DFT results

bare (0001)-oriented ruthenium surface, surface Ru atom (bonded to 9 Ru, and to N of the adsorbate; 0.1 Å above the adsorbate-free surface's top heavy atom) beside intact adsorbed HNEtMe, coverage 0.99 per nm²
functional: r2SCAN ΔSCF on r2SCAN+rVV10 geometries
remark: its lab check passed, but had no case like this
Ru 3d5/2 BE (vs. E_F, one-point calibration to experiment): 279.82 eV
Ru 3d5/2 relative binding energy (substrate line set to zero): -0.18 eV
Ru 3d5/2 CLS in the initial-state approximation, relative to the substrate peak: -0.15 eV
final-state term of ΔE_B(Ru 3d5/2) relative to the substrate peak: -0.03 eV